Calculated properties

Crystal	Symmetry	Case	Theory	Average lattice thermal conductivity at 300 K for a grain size of 20 nm (BTE, machine-learning potential, atomic mass of one element changed) [W/mK]
orthorhombic MgTiSb2O8	Cmmm	temperature: 300, grain: 20, mass of: Ti, mass: 121.8	Boltzmann equation in PET-MAD, on a structure that the potential relaxed and DFT didn't, with Ti's mass set to 121.8	6.52
Cu2BeGeS4	I-4	temperature: 300, grain: 20, mass of: Cu, mass: 6.9	Boltzmann equation in PET-MAD, on a structure that the potential relaxed and DFT didn't, with Cu's mass set to 6.9	4.74